DFT results

Calculations on SrZn₂P₄ (space group I4/mmm) with PET-MAD-S 1.6 (machine-learned potential) (remark: without LO-TO splitting) yield a highest Γ-point phonon frequency of 404 cm^-1. Calculations on TiZrW₂N₄ (space group Amm2) (in the TiNbW₂N₄ lattice) with r2SCAN+SOC yield an electronic density of states near the Fermi level (within about 0.2 eV) of 0.142 states/eV per atom. With DFT-PBEsol, we obtain for NaZnAsO₄ (space group I4̄) (uniaxial [100] strain of -2%) (remark: without LO-TO splitting) a highest Γ-point phonon frequency of 811 cm^-1. Calculations on KNa4CuO2Se (space group P4/mmm) with DFT-r2SCAN yield an electron band mass of 0.68 m₀. Calculations on PdIn (space group P6/mmm) with DFT-PBEsol yield a phonon-limited in-plane resistivity ρ_ab at 300 K of 27.83 uOhm cm, a c-axis resistivity due to electron-phonon scattering at 300 K of 4.029 uOhm cm, an electron-phonon coupling strength λ of 0.268 and an electron MFP at 300 K of 15.64 nm. Calculations on Ag₂Al (space group P6̄2m) with PET-OMAD-S (machine-learned potential) yield a formation energy from the elements of -0.11 eV atom⁻¹. Calculations on LiSrSb (space group P4/nmm) with DFT-r2SCAN (remark: doubtful) yield an electron band mass of 0.54 m₀. With DFT-PBEsol, we obtain for ScInSSe (space group R3m) a mean atomic volume of 23.0 A^3/atom. Calculations on MnBeZn2O4 (space group I-42m) (-1.6% uniaxial strain along [110]) with r2SCAN+rVV10 yield a mean atomic volume of 10.4 A^3/atom. With GW (G0W0@r2SCAN), we obtain for Cu₂HgSiSe₂S₂ (space group Fmm2) a calculated energy band gap of 0.83 eV. With TPSSh, we obtain for InGa₅P₃Sb₃ (space group P3m1) a mean atomic volume of 25.5 A^3/atom. With DFT-r2SCAN, we obtain for FeRhCoSi (space group F4̄3m) an electronic density of states near the Fermi level (within about 0.2 eV) of 0.632 states/eV per atom, a mean Fermi velocity ⟨v_F⟩ of 3.611 10⁵ m/s, a spin polarisation in the vicinity of the Fermi level of -50.94 % and a largest atomic spin magnetic moment of 3.262 μ_B.